## tetragonal AlLiO4Zn2 (space group I-42m)
HSE06 results
calculated energy gap: 4.3 eV

## cubic Ca3F8Pb (space group Pm-3m), biaxial ε_∥ = -0.8%, (001) plane
r2SCAN results
mean atomic volume: 14 Å³ per atom

## MgLuZn (space group P-62m)
PBEsol+SOC results
D(E) averaged from about 0.2 eV below to about 0.2 eV above E_F: 0.664 states/eV per atom

## rhombohedral AgNiSrZn (space group R3m)
r2SCAN results
remark: without LO-TO splitting
highest phonon wavenumber at q = 0 (without LO–TO splitting): 207 1/cm

## AlB2-type niobium diboride (space group P6/mmm), biaxial ε_∥ = -1.6%, (10-10) plane
PET-OMAD-S (machine-learned potential) results
lowest q = 0 optical phonon frequency ν_opt (minus sign if imaginary): 410.1 1/cm

## monoclinic Ge2O7Ti2 (space group C2/m)
r2SCAN results
remark: doubtful: it relaxed to a cell whose proportions differ from the given one's by over 8%
net magnetic moment μ: 0.2 Bohr magnetons per atom

## monoclinic HfMgN4TiZn (space group P2/m), biaxial ε_∥ = -1.2%, (001) plane
B1WC results
calculated minimum vertical band gap: 1.877 eV

## Bi2TeO6 (space group Ccce)
r2SCAN+D4 results
formation enthalpy: -1.2 eV atom⁻¹

## Y2InGe (space group Amm2)
r2SCAN+SOC results
D(E) averaged from about 0.2 eV below to about 0.2 eV above E_F: 0.626 states/eV per atom
⟨v_F⟩: 3.799 10⁵ m/s

## Hf2GeTiO8 (space group Cmm2)
SevenNet-0 (machine-learned potential) results
mean atomic volume: 11 Å³ per atom

## trigonal AlIn5P4Sb2 (space group P3m1)
r2SCAN+D3(BJ)-ATM+SOC results
formation enthalpy: -0.3 eV atom⁻¹

## tetragonal Mg2ScY3 (space group P4/mmm), under uniaxial strain of -1.5% in the [100] direction
PBEsol results
lowest q = 0 optical phonon frequency ν_opt (minus sign if imaginary): 67.40 1/cm

## rhombohedral C2NbTi (space group R-3m)
HSE06 results
D(E) averaged from about 0.2 eV below to about 0.2 eV above E_F: 0.263 states/eV per atom
⟨v_F⟩: 7.524 10⁵ m/s

## cubic BaCl8Sr3 (space group Pm-3m)
PET-MAD-S 1.6 (machine-learned potential) results
G_Hill: 14.05 GPa
isotropic Young's modulus in the Voigt–Reuss–Hill (VRH) scheme: 37.43 GPa
maximum phonon frequency at Γ (simulation cell): 214.2 1/cm
ΔE_mix vs. Fm-3m SrCl2 and Fm-3m BaCl2: 5.494 meV atom⁻¹
isotropic Poisson ratio (VRH): 0.332
longitudinal wave speed c_L in a polycrystal: 4.173 km/s

## zinc-blende MgSe (space group F-43m), +1.2% biaxial strain in the (111) plane
r2SCAN+D3(BJ) results
remark: without LO-TO splitting
highest phonon wavenumber at q = 0 (without LO–TO splitting): 274 1/cm

## hexagonal O2RbSc (space group P6_3/mmc), under 3 GPa pressure
LDA (VWN) results
calculated energy gap: 3.3 eV